F5 K2 Ni1 [P4/mmm] / r²SCAN+U / computed minimum direct energy gap: 1.80 eV
Br1 H4 K3 Ni1 [P4/nmm] / DFT-HSE06 / computed minimum direct energy gap: 3.26 eV
beta-copper monoiodide [P-3m1] / HSE06+D3 / computed minimum direct energy gap: 2.96 eV / ρ: 6.25 g/cm^3; vs observed: CuI (F-43m): band gap 3.1 eV (approximate value); CuI (marshite, F-43m): density 5.63 g/cm³
La4 O5 Te1 [I-4m2] / DFT-HSE06 / computed minimum direct energy gap: 2.19 eV
Ge2 Mo3 N4 S2 Te6 W2 [P3] / DFT-HSE06 / computed minimum direct energy gap: 1.57 eV / computed band gap including spin-orbit coupling: 1.38 eV / ρ: 6.83 g/cm^3 / energy relative to competing phases: 15 meV/atom
AuScTe2 [P-3m1] / DFT-HSE06 / computed minimum direct energy gap: 1.05 eV
NbO2I [Ama2] / r²SCAN+rVV10 / computed minimum direct energy gap: 1.25 eV
K4 Pt3 S5 [P6_3/mcm] / DFT-HSE06 / computed minimum direct energy gap: 2.58 eV
Al1 Br2 Ga1 Se2 [Pm] / DFT-HSE06 / computed minimum direct energy gap: 3.55 eV
NaSrHgBi [F-43m] / DFT-HSE06 / computed minimum direct energy gap: 0.61 eV
Cs2 K1 O8 Rb3 Ta2 [R3] / PBE0 / computed minimum direct energy gap: 5.67 eV / ρ: 4.49 g/cm^3 / energy relative to competing phases: 23 meV/atom
K1 Nb1 O2 [P6_3/mmc] / DFT-HSE06 / computed minimum direct energy gap: 2.27 eV / computed band gap including spin-orbit coupling: 1.83 eV
O2 Sn1 Zn1 [Pca2_1] / DFT-HSE06 / computed minimum direct energy gap: 3.39 eV
magnesium polonide (MgPo) [F-43m] / DFT-HSE06 / computed minimum direct energy gap: 1.83 eV
SiSeS [P21/c] / DFT-HSE06 / computed minimum direct energy gap: 3.58 eV
Cd1 Cu1 O3 Sc1 [R3m] / DFT-HSE06 / computed minimum direct energy gap: 2.74 eV
Br3 K1 Mg1 [Cmcm] / DFT-HSE06 / computed minimum direct energy gap: 4.88 eV
Cs1 Fr2 H3 [P-3m1] / DFT-HSE06 / computed minimum direct energy gap: 3.42 eV
wurtzite AlP [P63mc] / DFT-HSE06 / computed minimum direct energy gap: 3.21 eV / ρ: 2.34 g/cm^3 / energy relative to competing phases: -563 meV/atom; vs observed: AlP (cubic, F-43m): density 2.4 g/cm³ (300 K); AlP (zincblende, F-43m): smallest direct gap 3.62 eV (300 K, excitonic gap, photoluminescence)
B1 Co1 O3 [P-31c] / DFT-HSE06 / computed minimum direct energy gap: 3.49 eV
sodium rhenate(VII) (NaReO4) [I4_1/a] / r²SCANh / computed minimum direct energy gap: 4.98 eV / ρ: 5.50 g/cm^3 / energy relative to competing phases: -194 meV/atom; vs observed: density 5.39 g/cm³ (298 K)
ordered W0.5Mo0.5S2 [P-6m2] / DFT-HSE06 / computed minimum direct energy gap: 1.89 eV; vs observed: W0.5Mo0.5S2 (alloy, P63/mmc): smallest direct gap 1.86 eV (300 K, A exciton transition energy, exciton binding not added)